{"compound": "Ba2SrTi3O9", "space_group": "#65", "method": "PW91", "average electron effective mass [mₑ]": 0.58}
{"compound": "Rb2Pd3Te4", "space_group": "#70", "method": "rev-vdW-DF2", "average electron effective mass [mₑ]": 0.47}
{"compound": "Sr3SnTi2O9", "space_group": "#65", "method": "PBE+U", "remark": "doubtful", "average electron effective mass [mₑ]": 1.52}
{"compound": "K2VNbO6", "space_group": "#225", "method": "WC", "remark": "doubtful", "average electron effective mass [mₑ]": 0.37}
{"compound": "m-HfO2", "system": "-1.5% equibiaxial strain in (001)", "method": "GGA-PBEsol", "average electron effective mass [mₑ]": 1.21}
{"compound": "α-Si3N4", "system": "uniaxial strain ε = +1% along [1-100]", "experiment": "Si3N4 (amorphous): electron mass = 0.5 m_e (film, approximate value)", "method": "GGA-PBEsol", "average electron effective mass [mₑ]": 0.69}
{"compound": "SnPtS4", "system": "2D slab, ε = +3% along the shortest lattice translation, zero transverse strain", "method": "r²SCAN", "average electron effective mass [mₑ]": 0.54}
{"compound": "LaYAl2O6", "space_group": "R32", "method": "GGA-PBE", "average electron effective mass [mₑ]": 1.30}
{"compound": "ordered Zr0.5Ti0.5O2", "space_group": "#12", "system": "-1.5% equibiaxial strain in (001)", "method": "GGA-PBE", "average electron effective mass [mₑ]": 0.80}
{"compound": "InAlO3", "space_group": "#155", "system": "uniaxial strain ε = +2.25% along [0001]", "method": "optB88-vdW", "average electron effective mass [mₑ]": 0.25}
{"compound": "Li6TeO6", "space_group": "R-3", "method": "GLLB-SC", "average electron effective mass [mₑ]": 0.89}
{"compound": "HfGe2Si3N8", "space_group": "#5", "system": "-3% equibiaxial strain in (001)", "method": "GGA-PBEsol", "average electron effective mass [mₑ]": 0.45}